Computed values

Crystal; Space group; Case; Theory; Energy of substitution [eV]
BaCa2MgSi2O8; P-3; substitutional Ag on the Ca site, site fraction 1/6; PET-OMat-S (machine-learned potential); 6.38